Calculated properties

Y4RuIr3 (I4/mmm) / DFT-r2SCAN / bulk modulus B: 135 GPa
Zr6BCl14 (Cmce) / DFT-r2SCAN / bulk modulus B: 24 GPa